First-principles data

Crystal, Space group, Case, Functional, Remark, Result
tetragonal Al6WTi, "P4/mmm, tetragonal", "neutral Ti-on-W antisite, 32-atom cell", revPBE, -, density of states within about 0.4 eV of the Fermi level 0.331 states/eV per atom
tetragonal RuLaSi, "P4/nmm, tetragonal", "As at the Si position, 1 in 8", r2SCAN+rVV10, -, density of states within about 0.4 eV of the Fermi level 0.632 states/eV per atom
triclinic SnGeCSi5, "P1, triclinic", "neutral Ge-on-C antisite, 32-atom cell", LAK, -, density of states within about 0.4 eV of the Fermi level 0.060 states/eV per atom
monoclinic Pt8ZnMgAu2, "Cm, monoclinic", -, PBEsol, -, density of states within about 0.4 eV of the Fermi level 0.715 states/eV per atom; energy of mixing from AuMgPt4 and AuZnPt4 in the P-6 structure 0.108 meV/atom
Co2ZrSi2, I4/mmm, "neutral Co vacancy, 25-atom cell", PBEsol, -, density of states within about 0.4 eV of the Fermi level 0.575 states/eV per atom
C49 ZrSi2, -, -, PBEsol, -, density of states within about 0.4 eV of the Fermi level 0.245 states/eV per atom
fcc Ag, -, "substitutional Au atom, 1 in 27", PBEsol, doubtful, density of states within about 0.4 eV of the Fermi level 0.286 states/eV per atom
rhombohedral AuPd, "R-3m, rhombohedral", "In at the Pd position, under +0.8% of biaxial strain in the (0001) plane ({111} on the underlying cubic axes), 1 in 16", PBEsol, -, density of states within about 0.4 eV of the Fermi level 0.555 states/eV per atom
Hf3S2Se2Te2, -, "neutral vacant Te site in a sheet, 27-atom cell", r²SCAN, -, density of states within about 0.4 eV of the Fermi level 0.299 states/eV per atom
L12 InAg3, "Pm-3m, cubic", -, LAK, "doubtful: the k-mesh, or the interpolation on it, may be too coarse", density of states within about 0.4 eV of the Fermi level 0.277 states/eV per atom
fluorite-type CrH2, -, -, AM05, not the ground state, density of states within about 0.4 eV of the Fermi level 0.650 states/eV per atom; spin polarisation near the Fermi level 20.23 %; largest spin moment on one atom 0.821 μB
tetragonal Al8Cu2RhCo, "P422, tetragonal", -, optB88-vdW, -, density of states within about 0.4 eV of the Fermi level 0.458 states/eV per atom
monoclinic MoTiPdS6, "Cm, monoclinic", "Se at the S position (site 4 of 6), 1 in 18", rev-vdW-DF2, -, density of states within about 0.4 eV of the Fermi level 0.238 states/eV per atom
cubic CoMnTi2, "Fm-3m, cubic", "neutral vacant Ti site, 32-atom cell", r2SCAN+rVV10, -, density of states within about 0.4 eV of the Fermi level 0.481 states/eV per atom
orthorhombic Ti3NbSi4, "Pmmm, orthorhombic", under +1% of biaxial strain in the (001) plane (on the ordered crystal's own axes), PBE, -, density of states within about 0.4 eV of the Fermi level 0.602 states/eV per atom
tetragonal ZnNaSb, "P4/nmm, tetragonal", -, r²SCAN, -, density of states within about 0.4 eV of the Fermi level 0.103 states/eV per atom